{"formula": "NiTi2O5", "sg": "Cmcm, #63", "xc": "HISS", "theoretical E_gap [eV]": 4.17}
{"formula": "Sc2Pt3CuSi4", "sg": "P-4m2, #115", "xc": "r²SCAN+SOC", "DOS near EF (about ±0.4 eV) [states/eV per atom]": 0.422}
{"formula": "MnRhCoSi", "sg": "F-43m, #216", "xc": "r2SCAN meta-GGA", "a-axis lattice constant [Å]": 5.796, "crystallographic density Dx [g cm⁻³]": 8.354, "average distance from each atom to its closest neighbor [Å]": 2.510, "mean separation ⟨d⟩ between cobalt and its 8 closest neighbors [Å]": 2.510}
{"formula": "In6N5As", "sg": "P3m1, #156", "case": "neutral missing N atom (site 2 of 5), 36-atom host supercell", "xc": "HSE06 hybrid DFT", "theoretical energy separation between the highest filled and lowest empty states [eV]": 0.000}
{"formula": "Ba2Hf3O8", "sg": "C2/m", "xc": "DFT (PBEsol)", "remark": "doubtful", "directionally averaged hole effective mass (harmonic mean) [m0]": 2.624}
{"formula": "A15 trimolybdenum silicide", "sg": "Pm-3n, #223", "case": "Ta-on-Mo substitution, sublattice concentration 1/24", "xc": "vdW-DF2", "DOS near EF (about ±0.4 eV) [states/eV per atom]": 0.489}
{"formula": "cherepanovite (rhodium monoarsenide)", "case": "(100) slab, 14.1 Å thick film", "xc": "r2SCAN meta-GGA", "theoretical E_gap [eV]": 0.00, "measured": "bulk RhAs (B31, Pnma): band gap 0 eV (a metal, no gap)"}
{"formula": "low-temperature orthorhombic lanthanum cuprate", "case": "Cl-on-O substitution (6-fold site), sublattice concentration 1/16", "xc": "HSE06 hybrid DFT", "remark": "doubtful: it includes the strain energy of another functional's geometry", "ΔE_sub [eV]": 2.36}
{"formula": "Rh2AgSn2", "case": "(100) slab, roughly 11 angstroms thick, using the ordered phase's crystallographic axes, outermost rhodium atoms replaced by cobalt", "xc": "HSE06 hybrid DFT", "DOS near EF (about ±0.2 eV) [states/eV per atom]": 0.260, "degree of spin polarisation around EF [%]": -11.04, "largest local spin magnetic moment μ_spin [μ_B]": 1.918}
{"formula": "PdNi5Se8", "sg": "I-4m2, #119", "case": "neutral Se antisite on the Ni site (6-fold site), 28-atom host supercell", "xc": "r2SCAN meta-GGA", "mean outward displacement of first-shell atoms from the defect site [Å]": 0.196, "displacement d_max of the most displaced host atom [Å]": 0.211}
{"formula": "PtTe5", "case": "(100) slab, approximately 10 Å thick, with Se on the outermost Te sites", "xc": "DFT (PBEsol)", "average distance from each atom to its closest neighbor [Å]": 2.604, "thickness between the outermost atoms [Å]": 7.519, "distance from a substituent to the closest unsubstituted atom of the slab [Å]": 2.478}
{"formula": "Zn7S6Te", "sg": "R3m", "case": "neutral Te-on-Zn antisite (site 2 of 7), 42-atom cell", "xc": "DFT (PBEsol)", "theoretical energy separation between the highest filled and lowest empty states [eV]": 0.000}
{"formula": "V2Co3NiSi6", "sg": "R3m, #160", "case": "neutral missing Co atom (site 3 of 3), 36-atom host supercell", "xc": "DFT-LDA", "DOS near EF (about ±0.4 eV) [states/eV per atom]": 0.507}
{"formula": "(010)-oriented TiIr surface", "sg": "Cmcm, #63", "case": "12.2 Å thick film", "xc": "LDA (VWN)", "DOS near EF (about ±0.4 eV) [states/eV per atom]": 1.026}
{"formula": "Y3MoO6", "sg": "R-3, #148", "case": "W-on-Mo substitution (site 2 of 2), sublattice concentration 1/4", "xc": "r2SCAN meta-GGA", "remark": "doubtful: the cells may be in different spin or electronic states, so their differences needn't come from the stated change", "net spin magnetisation per cell [μ_B]": 6}
{"formula": "(110)-oriented Hf5Ru4Ni surface", "sg": "P4/mmm, #123", "case": "9.0 Å thick film", "xc": "DFT-LDA", "theoretical E_gap [eV]": 0.00}
{"formula": "Fe8Pt4NiPd", "sg": "Amm2, #38", "xc": "EAM (force field)", "remark": "doubtful: it relaxed to a cell whose proportions differ from the given one's by over 8%", "bulk modulus K [GPa]": 188}
{"formula": "Nb2VWC3", "sg": "R3m", "case": "neutral V vacancy, 28-atom cell, from the pure elements", "xc": "DFT (PBEsol)", "E_f [eV]": 4.02}
{"formula": "Sr4FeCo3N8", "sg": "Cm, #8", "xc": "PET-OMat-S (machine-learned potential)", "transverse acoustic velocity vT in polycrystalline form [km/s]": 2.376, "elastic Debye temperature θD [K]": 329.1}
{"formula": "Mg3Cd2HgS6", "sg": "Cm, #8", "case": "neutral missing S atom (site 3 of 6), 36-atom cell, μi = μi(pure element)", "xc": "r2SCAN meta-GGA", "E_f [eV]": 4.04}
{"formula": "TaMo3CN3", "sg": "P3m1, #156", "case": "Cl-on-C substitution, sublattice concentration 1/4", "xc": "DFT (PBEsol)", "remark": "doubtful: the average over energy may be far from the value at the Fermi level itself, and can even change the other way", "DOS near EF (about ±0.4 eV) [states/eV per atom]": 0.367}
{"formula": "Sr4Ca6PdIr3", "sg": "P1", "xc": "HSE06 hybrid DFT", "remark": "doubtful: it includes the strain energy of another functional's geometry", "energy relative to the composition-weighted average of Sr2Ca3Ir2 and Sr2Ca3Pd2 in their C2/m forms [meV per atom]": -10.21}
{"formula": "MgSc2TaN4", "sg": "P2/m", "case": "neutral N vacancy (next to 2 Mg, 3 Sc and 1 Ta), 32-atom cell, from the pure elements", "xc": "DFT (PBEsol)", "E_f [eV]": 3.66}
{"formula": "(100)-oriented BaMgS2 surface", "sg": "Pnma, #62", "case": "3.6 Å thick film", "xc": "r2SCAN meta-GGA", "surface formation energy [J m⁻²]": 0.60}